DFT results

hydroxylated (001)-oriented monoclinic HfO2 with 7.6 bridging OH nm⁻², plus 0.9 adsorbed HF nm⁻², 1.05 nm² surface cell | r²SCAN+rVV10 | change in vacuum level on surface modification, aligned to the potential in the slab interior: -0.28 eV